Calculated properties

Within PBE0-D3(BJ)//ωB97X-D3(BJ), the gas-phase dissociative electron attachment e⁻ + CoEt(CO)4 → Co(CO)4⁻ + C2H5 (remark: not checked against measurements; the double hybrid and the other functionals disagree) is found to have a thermochemical threshold at 0 K of -1.13 eV.
A Ga atom (bonded to 4 O at 1.81 to 1.91 Å) in amorphous Ga-Zn oxide (Ga:Zn = 5:1) (defect-free, quenched sample 6) was studied in LAK on r2SCAN geometries (remark: such values missed their lab check; a learned potential made the glass), where its quadrupole interaction constant C_Q of the ⁷¹Ga nucleus equals 26.4 MHz.
Within HSE06 ΔSCF, a Si atom (bonded to 3 C at 1.90 to 1.95 Å and 1 Si at 2.51 Å; 1.9 Å from the defect's centre; 3.2 Å into the 4H-SiC from the interface at the Si face (0001) of 4H-SiC) at a C vacancy (charge -2; 1.3 Å into the 4H-SiC from the interface at the Si face (0001) of 4H-SiC) in a stack of SiO2 on polar 4H-SiC surfaces (remark: atoms' shifts narrowly missed their lab check; one small model of the interface; the frozen core made Si's shifts 12% too large in test molecules) is found to have a Si 2p binding energy shift with respect to the same atom without the defect of -1.97 eV.
Within optB88-vdW//rev-vdW-DF2, the reaction Al(CH3CH(CH2)CH3)* → Al* + CH3CH(CH2)CH3* on Al-terminated D023-ZrAl3(110) (remark: the same calculation in rev-vdW-DF2 missed its lab check) is found to have an E_TS − E_IS, with the adsorbed reactant as initial state of 0.87 eV.
Within hybrid DFT (HSE06), a Lu–Zr defect pair (Lu_Hf–Zr_Hf) in monoclinic HfO2 (P2_1/c, monoclinic) (charge 0, spin 1/2, about C1 symmetry, nucleus: O with 3 Hf at 2.04 to 2.20 Å, 2.69 Å from the atom with the most spin) is found to have a PAW-sphere p spin population of the atom of 0.057 electrons.
An Al–Al defect pair (Al_Si–Al_Si) in β-Si3N4 (minimum-energy configuration at every charge state) was studied in hybrid DFT (HSE06) (remark: not checked against measurements), where its defect relaxation volume for q = 0 equals 6.7 Å3, its strain derivative of the formation energy in charge state 0 under tensile biaxial strain in the (001) plane equals -304 meV/%, its minimum ∂E_form/∂ε over orientations, uniaxial tension along [100] with lateral relaxation, charge state 0 equals -113 meV/% and its maximum ∂E_form/∂ε over orientations, uniaxial tension along [100] with lateral relaxation, charge state 0 equals -71 meV/%.
Within r2SCAN+rVV10, the reaction La-O + HCl → La-Cl + H-O of one molecule with one La-O bond in amorphous La2Si2O7 (at one 2.51 Å bond picked as typical, with the attacked La bonded to 7 O, and the leaving O to 1 Si and 2 La at angles of 97° and 136° to the bond) (remark: this method missed its lab check on reaction energies; a learned potential made the glass; other bonds change too; the search is unsure in glasses with a metal; the molecule falls apart with no barrier; the attacked bond doesn't fully break; includes a lasting rearrangement of the glass) is found to have a change in Gibbs free energy on reaction at 1 bar per gaseous species and 25 °C of 0.73 eV, a change in Gibbs free energy on reaction at 1 bar per gaseous species and 400 °C of 1.32 eV and a change in Gibbs free energy on reaction at 1 bar per gaseous species and 900 °C of 2.09 eV.
N(CH3)4⁺-assisted Si–O cleavage by aqueous OH⁻ in the Si(OSiH3)(OH)F-OSiH3 model of SiO2 (explicit solvation by 3 extra waters, 1 molar etchant in preassociated form, associative channel) was studied in ωB97M-V/C-PCM//B3LYP-D4 (remark: this method missed its lab check), where its relative Gibbs energy of the pre-reactive complex (25 °C, separated reactants as zero) equals -41.1 kJ/mol, its first transition-state Gibbs energy referenced to infinitely separated reactants (silicon–oxygen bond formation and 2 hydrogen transfers, 25 °C) equals 11.6 kJ/mol, its ΔG(INT) vs. separated reactants (adduct, 25 °C) equals -41.5 kJ/mol, its ΔG of TS2 vs. separated reactants (Si–O cleavage, 25 °C) equals -2.5 kJ/mol and its Gibbs free energy change from the separated reactants to the product complex at 25 °C equals -34.6 kJ/mol.
stepped Ru(10-15) with an adsorbed layer of atomic N (N coverage of 4.9 atoms/nm²) was studied in RPBE on rescaled rev-vdW-DF2 geometries (remark: the same calculation in rev-vdW-DF2 missed its lab check on pure metals), where its E_ads per N atom vs. gas-phase NH3 − (3/2) H2, negative when exothermic equals 0.25 eV.
Si-N bond breaking by H2F3⁻ (aqueous, SiO_xN_y cluster model Si(OSiH3)3-NHSiH3) (3 extra explicit H2O, [etchant] = 1 M, associative pathway) was studied in ωB97M-V/C-PCM//B3LYP-D4 (remark: this method missed its lab check), where its relative Gibbs energy of the pre-reactive complex (25 °C, separated reactants as zero) equals 33.1 kJ/mol, its first transition-state Gibbs energy referenced to infinitely separated reactants (silicon–fluorine bond formation and 2 hydrogen transfers, 25 °C) equals 63.2 kJ/mol, its ΔG for forming the first intermediate, an adduct, from the separate reactants at 25 °C equals 38.7 kJ/mol, its relative Gibbs energy of TS2 (hydrogen transfer, 25 °C, separated reactants as zero) equals 61.2 kJ/mol, its free energy of intermediate 2 (an adduct) with respect to the isolated reactants at 25 °C equals 13.6 kJ/mol and its relative Gibbs energy of TS3 (Si-N scission, 25 °C, separated reactants = 0) equals 25.8 kJ/mol.
Within DFT (r2SCAN), Zn on Ru's site in amorphous Ru50Ta50 (mean over sites) (remark: not checked against measurements; a learned potential made the glass; only 2 sites gave a value) is found to have a formation energy of the substitutional atom, bulk Zn and Ru references of 0.15 eV.
planar-constrained hexagonal h-GaN with 8.33% of the cations replaced by Mg and 8.33% by Ti (0% biaxial strain relative to the wurtzite phase's (0001) plane, one Ga40Mg4Ti4N48 SQS cell) was studied in r2SCAN+rVV10 (remark: not checked against measurements), where its relative energy with respect to the wurtzite film equals 455.9 meV per formula unit.
Within PW6B95-D3(BJ)//ωB97X-D3(BJ), the gas-phase oxidative addition IrCp(CO) + Cl2 → IrCpCl2(CO) (remark: the same calculation in ωB97M-V missed its lab check on transition metals' reaction enthalpies; strong spin-orbit coupling is left out) is found to have a heat of reaction ΔH at 298 K of -394.4 kJ/mol.
an extra Ca atom in amorphous TiO2 (charge +2, mean over cells) was studied in DFT (r2SCAN) (remark: not checked against measurements; a learned potential made the glass; a lower path may be missing), where its migration barrier over 10 Å from the lowest-energy site equals 2.88 eV.
Within r2SCAN molecular dynamics, the recoil ejection of OH from the surface of GaAs(110) with every top-layer Ga capped by one OH group and every top-layer As capped by one H (4.743 eV center-of-mass recoil of OH along the outward normal, with its O atom 0.49 Å below the highest atom and 1 O-Ga bond to the substrate, cell area 1.35 nm², T = 0 K, one trajectory) is found to have a ΔE_pot at 7.62 fs of 1.03 eV, a ΔE_pot at 16.37 fs of 2.23 eV, a ΔE_pot at 26.87 fs of 3.13 eV, a ΔE_pot at 41.87 fs of 3.61 eV, a ΔE_pot at 59.87 fs of 3.93 eV and a ΔE_pot at 80.87 fs of 4.14 eV.
Within hybrid DFT (HSE06), a Be–Zr defect pair (Be_Al–Zr_Al) in AlN (minimum-energy configuration at every charge state) (remark: not checked against measurements) is found to have a ΔV_rel (q = -1, E_F = E_V) of 5.2 Å3, a relaxation volume in charge state -1 with the Fermi level at the conduction band minimum of -1.8 Å3, a ∂E^f/∂ε_biax, (001) plane, tensile ε > 0, q = -1, E_F = VBM of -299 meV/%, a minimum ∂E_form/∂ε over orientations, uniaxial tension along [100] with lateral relaxation, charge state -1, Fermi level at E_v of -120 meV/% and an upper limit over orientations of the formation energy vs. tensile strain slope, uniaxial stress along [100], charge -1, Fermi energy at the valence band edge of -80 meV/%.